Calculated properties

When an O atom (neighbours Ga at 1.81 Å (which has 4 O), Zn at 1.92 Å (4 O), Zn at 1.97 Å (4 O)) in a-InGaZnO (In:Ga:Zn = 1:3:6) (defect-free quenched configuration #8, spectral broadening 1 eV, measured ZnO peak used as the energy calibration standard) is calculated with r2SCAN with a full core hole (remark: such values missed their lab check; a learned potential made the glass), the onset of the O K-edge absorption (where the cross-section reaches 0.25 Mb) is 532.35 eV, the centroid of the O K-edge absorption (over 528 to 548 eV) is 538.63 eV, the peak energy of the O K-edge absorption (1st of 4 peaks) is 534.5 eV, the peak energy of the O K-edge absorption (2nd of 4 peaks) is 537.0 eV, the peak energy of the O K-edge absorption (3rd of 4 peaks) is 541.2 eV and the peak energy of the O K-edge absorption (4th of 4 peaks) is 546.5 eV. When Si-site Pt in 4H-CSi (4H polytype, charge -1, spin 3/2, on the hexagonal site of Si, about C3v symmetry, nucleus: C with 4 Si at 1.87 to 1.90 Å, 4.8 Å from the atom with the most spin, mean of 3 alike) is calculated with r2SCAN on HSE06 geometries, the net spin on the atom (in its Voronoi cell) is 0.017 electrons. When the elementary step CoH(PF₃)₃* → CoH(PF₃)₂* + PF₃* on CoSi₂(110) with mixed Co/Si termination is calculated with harmonic transition-state theory on rev-vdW-DF2 (remark: this method missed its lab check on barriers), the log10 of the forward rate constant in s⁻¹ (200 °C) is 5.1, the log10 of the forward rate constant in s⁻¹ (300 °C) is 6.6, the log10 of the forward rate constant in s⁻¹ (400 °C) is 7.6 and the log10 of the backward rate constant in s⁻¹ (300 °C, per site at unit coverages) is 0.9. When the band of the symmetric C-O stretch of O bonded to C and Hf (mixed with the C-C stretch of C bonded to C and two O; one mode per cell) at the reacting site after the step OH* + CF3COOH → O2CCF3* + H2O on hydroxyl-terminated monoclinic HfO₂(1̄11) with 2.3 terminal and 2.3 bridged OH per nm² (cell area 1.3 nm²) is calculated with rev-vdW-DF2 (remark: not checked against measurements; the product may have lower forms), the infrared intensity (per cell, field normal to the surface) is 39 km/mol. We ran G0W0@ωB97X-D3(BJ)//ωB97X-D3(BJ) on gaseous GeCl(NH2)2 (name: diamidochlorogermanium) (remark: not checked against measurements) and found that its binding energy of occupied level 7 (counted from the highest, with levels of like energy grouped) is 12.2 eV, its binding energy of occupied level 8 (counted from the highest, with levels of like energy grouped) is 13.2 eV, its binding energy of occupied level 9 (counted from the highest, with levels of like energy grouped) is 13.6 eV, its binding energy of occupied level 10 (counted from the highest, with levels of like energy grouped) is 13.7 eV, its binding energy of occupied level 11 (counted from the highest, with levels of like energy grouped) is 14.1 eV and its binding energy of occupied level 12 (counted from the highest, with levels of like energy grouped) is 16.8 eV. When a single Zr_Mo defect on a site 4.0 Å under the stepped (321) surface of Mo is calculated with RPBE on rescaled rev-vdW-DF2 geometries (remark: the same calculation in rev-vdW-DF2 missed its lab check on pure metals), the substitution energy (Zr taken from solid Zr, Mo returned to solid Mo) is -0.15 eV. We ran LAK on r2SCAN geometries on the metal atom (of those within 4 Å) whose 1s level changes most at an O vacancy (charge +2) in amorphous In-Zn oxide (In:Zn = 2:1) (remark: such values missed their lab check, which had only other elements; a learned potential made the glass; some sites aren't minima in HSE06; some sites include a lasting rearrangement of the glass) and found that its size of the quadrupole coupling C_Q of ¹¹⁵In (mean over the 3 sites where it's bonded to 6 O) is 199 MHz. When the gas-phase conversion of Si(OCH₃)₄ to CH₃OSi(OCH₃)(PH₂)OCH₃ via protonolysis by PH₃ with release of CH₃OH is calculated with r2SCAN-D4//ωB97X-D3(BJ), the reaction enthalpy at 298 K is 103.7 kJ/mol. When the gas-phase dissociation Fe(CO)4(NMe3)⁺ → Fe(CO)3(NMe3)⁺ + CO is calculated with ωB97M-V//ωB97X-D3(BJ) (remark: not checked against measurements; far from the other functionals; the double hybrid and the other functionals disagree; a ground state's spin is unsure), the dissociation energy at 0 K is 0.57 eV. We ran DFT-HSE06 on a Ga dangling bond (backed by three N) with Ge in place of the Ga near the interface of SiO2 on the polar faces of GaN (0.6 Å into the GaN from interface 1, the Ga face, (0001), of GaN against SiO2) (remark: one site in one model; one charge is only metastable; the carrier is trapped on other atoms nearby; this method missed its lab check) and found that its transition level above valence band of GaN (0/-1) is 3.49 eV and its transition level above valence band of GaN (-1/-2) is 4.09 eV. When the homogeneous gas reaction VCl₄ + SiCl₃ → VCl₃ + SiCl₄ (abstraction route) is calculated with CCSD(T)//ωB97X-D3(BJ) (remark: the same calculation in ωB97M-V missed its lab check on transition metals' reaction enthalpies), the reaction enthalpy at 298 K is -149.7 kJ/mol. We ran DFT-PBEsol on a 5-atom Cu cluster on Si(100)-(2×1), with one Cl on each dimer atom (lowest form found, unreacted with the surface) (remark: the same calculation in r2SCAN+rVV10 missed its lab check; an atom lies within the surface; rests on an intact structure that is metastable against reacting with the surface) and found that its energy to split into adsorbed clusters of 3 and 2 atoms is 0.71 eV. We ran r2SCAN+rVV10 on the reaction O-H* + Al(NMe2)3 → O-Al(NMe2)2* + HNMe2 (first ligand exchange) on α-cristobalite SiO₂(101) slab with 4.9 single Si–OH groups per square nanometer of surface (1.63 nm² supercell) (remark: not checked against measurements) and found that its adsorption energy before reaction (negative if bound) is -1.62 eV, its reaction energy (from the separated reactants to the separated products) is -1.37 eV, its reaction energy (from the separated reactants to the separated products, at the best site found) is -2.18 eV, its reaction energy (from the separated reactants to the adsorbed products, before desorption) is -3.27 eV and its desorption energy of the gaseous product is 1.90 eV. When interstitial O in CNb (Fm3̄m) (a further low-energy defect structure, host C dislodged to an off-lattice position by O taking its site, 6 Nb and 1 C around the O atom, which lies 0.36 Å from the closest ideal C site) is calculated with DFT-r2SCAN, the Bader charge of O is -1.35 e and the Bader volume of O is 10.4 Å³. When interstitial Mo in Al₃InP₄ (P4̄3m) (ordered phase of the alloy) is calculated with DFT-r2SCAN (remark: the spin is unsure; a lower state may be missing), the local moment on the Mo atom (charge +1, in its PAW sphere) is 0.71 μB. We ran DFT-r2SCAN on an O atom (bonded to 2 In, 1 Ga and 1 Zn at 1.97 to 2.26 Å) in a-InGaZnO (In:Ga:Zn = 4:1:1) (sample 7, generated by quenching, no defect introduced) (remark: such values missed their lab check; a learned potential made the glass) and found that its quadrupole coupling C_Q of ¹⁷O is 2.98 MHz and its field-gradient asymmetry η is 0.46. When vacancy-mediated migration of Ti in Ni₃Si (Pm3̄m) (substitutional on the Ni site, paired with a Ni vacancy, chemical potentials limited by the elemental phases or spontaneous vacancy formation, competing compounds neglected) is calculated with optB86b-vdW on r2SCAN geometries (remark: the same calculation in r2SCAN missed its lab check; an upper bound; diffusion in real samples may be far faster), the activation energy of diffusion with equilibrium vacancies (Ni-rich) is 2.41 eV and the activation energy of diffusion with equilibrium vacancies (Si-rich) is 1.81 eV. When a Ga atom (with a share of the trapped electrons; neighbours O at 1.88, 1.88 and 1.89 Å; nearest metal Ga at 2.39 Å; 1.35 Å from the defect) at an O vacancy (charge 0; the missing O was bonded to 3 Ga; nearest metals Ga at 1.4 Å, Ga at 1.9 Å, Ga at 2.7 Å, Zn at 3.2 Å and Ga at 3.5 Å) in amorphous Ga-Zn oxide (Ga:Zn = 2:1) is calculated with HSE06 ΔSCF on r2SCAN geometries (remark: not checked against measurements; a learned potential made the glass), the core-level Ga 2p binding-energy shift (relative to its element's mean in the defect-free film) is -0.75 eV. We ran DFT (LDA) on Ba/Nb co-doped tetragonal ZrO₂ (P42/nmc) with 6.25% Ba and 12.5% Nb on the cation sites (relaxed lattice parameters and positions (zero stress), one Zr₂₆Nb₄Ba₂O₆₄ SQS, no configurational averaging) (remark: not checked against measurements; the tetragonal cell is distorted, and is tetragonal only on average; the cell is held, and may deform if free) and found that its mean optical permittivity is 5.56. When a single Mn adatom on TiN(111), with a full layer of O in the places of the next N is calculated with r2SCAN+rVV10 (remark: an idealized termination), the distance to the nearest O atom (at the easiest hop's saddle) is 2.06 Å, the height above the clean surface's outermost atom (at the easiest hop's saddle) is 1.59 Å, the Bader charge (at the easiest hop's saddle) is 1.02 e and the magnitude of its Hirshfeld spin moment (at the easiest hop's saddle) is 5.34 μB. We ran DD-RSH-CAM on Zr-site Cu in HfO₄Zr (Cmmm) and found that its distance from the Cu atom to its nearest neighbour, O (charge -2) is 2.07 Å, its displacement of the Cu atom from the lattice site (charge -2) is 0.01 Å, its distance from the Cu atom to its nearest neighbour, O (charge -3) is 2.16 Å and its displacement of the Cu atom from the lattice site (charge -3) is 0.27 Å. When the reaction (Cp)* → cyclo[CCHCHCHCH]* + H* on Si-terminated MnP-type RhSi(011) (axes b < a < c) precovered with 12.6 Si per nm² (surface cell area 1.58 nm²) is calculated with RPBE//rev-vdW-DF2 (remark: the barrier may be too high, as the path starts above the reactants' lowest state; the surface itself rearranges; the search may have missed a lower arrangement of the layer; the clean surface was searched harder than the layer), the energy of the transition state less that on the clean surface, both relative to the gas is 0.13 eV. When (001)-oriented polar orthorhombic Hf₀.₅Zr₀.₅O₂ (space group Pca2_1) between short-circuited (110)-oriented molybdenum electrodes (film of 8 cation layers, cation-ordered alloy, lattice-matched bcc Mo, sharp interfaces and one domain, cubic fluorite as the P = 0 reference, first metal plane of the top electrode made of Al) is calculated with r2SCAN+rVV10 (remark: not checked against measurements; an electrode reconstructed), the difference between the polarities in the two interfaces' mean electron barrier (polarized up minus down) is -0.40 eV, the energy difference between the polarities (polarized up minus down) is 0.44 J/m² and the voltage on the top electrode that makes both polarities equally stable (to first order) is -0.44 V. We ran rev-vdW-DF2 with spin-orbit coupling on SnSSe stacked AbC AcB on a ZrSe₂ layer, its Se side down and S side up (Se-Sn-S) (bottom-up stacking notation, uppercase anions, strained into a commensurate 1×1 cell) (remark: not checked against measurements) and found that its valence band maximum relative to the vacuum above (at Γ) is -5.851 eV, its share of the valence band maximum on layer 1 from the bottom is 98 %, its share of the valence band maximum on layer 2 from the bottom is 2 %, its conduction band minimum relative to the vacuum above (at M) is -5.657 eV, its share of the conduction band minimum on layer 1 from the bottom is 4 % and its share of the conduction band minimum on layer 2 from the bottom is 96 %.